Calculations on a self-trapped electron in AgPtO2 [P2/m] with r2SCAN meta-GGA (remark: no self-trapped carrier was found) yield an EST of 0.00 eV.